| formula | symmetry | system | method | remark | result |
|---|---|---|---|---|---|
| CrAl (110) | #74 | film thickness 6.1 Å | r²SCAN | doubtful | E<sub>vac</sub> − E<sub>F</sub> 4.38 eV |
| MnS<sub>2</sub> | - | Fe atom occupying a Mn lattice site in a sheet, Fe doping level: 25% | GGA-PBEsol | - | E<sub>vac</sub> − E<sub>F</sub> 5.65 eV |
| Ni<sub>2</sub>AuGa (100) | #51 | film thickness 8.9 Å | TM | - | electronic DOS in a window of about ±0.2 eV centered on the Fermi energy 0.621 states/eV per atom |
| Sr2ZnGa3Al4 | P-4m2 | neutral Ga-on-Al antisite (site 1 of 3), 40-atom cell, from the pure elements | r²SCAN | - | formation enthalpy -0.04 eV |
| InSbTe2 | - | As substituting for Te (5-fold site) in a sheet, 1 in 16 | WC | - | electronic DOS in a window of about ±0.4 eV centered on the Fermi energy 0.328 states/eV per atom |
| Ba<sub>2</sub>NiF<sub>6</sub> (0001) | #164 | film thickness 9.0 Å | GGA-PBEsol | - | surface energy 0.39 J/m² |
| LuScNi<sub>2</sub>Ga<sub>4</sub> | #38 | - | GGA-PBEsol | - | formation energy per atom -0.69 eV per atom |
| NbS<sub>2</sub> | #166 | - | rev-vdW-DF2 | - | average volume per atom 19.5 Å3/atom |
| orthorhombic ZnSiN2 | Pna21 | Sb substituting for N (site 2 of 2), 1 in 16 | vdW-DF-cx | - | calculated largest eigenvalue gap in the neighborhood of the Fermi level 1.641 eV; calculated E<sub>gap</sub> (HOMO-LUMO) 1.641 eV |
| AgF2H | R-3m | neutral H vacancy, 32-atom cell | r²SCAN | - | net magnetic moment of the simulation cell (spin only) 0.999 μ_B; largest local spin magnetic moment μ<sub>spin</sub> 0.119 μ_B |
| elpasolite Rb<sub>2</sub>NaCrF<sub>6</sub> (110) | - | film thickness 11.9 Å | DFT-LDA | - | CBM depth below vacuum 3.12 eV |
| WPd<sub>3</sub> | - | (100) thin film, approximately 9 Å in thickness, {0001}-oriented with respect to the parent hexagonal axes | HSE12s | - | electronic DOS in a window of about ±0.2 eV centered on the Fermi energy 0.617 states/eV per atom |